Crystal	Symmetry	Theory	Remark	Energy of mixing from MgCN2 and MgGeN2 in the R-3m structure [meV/atom]
Mg3Ge2CN6	C2/m	PET-OMAD-S (machine-learned potential)	doubtful: the cell and its end members may not have kept one structure	361.8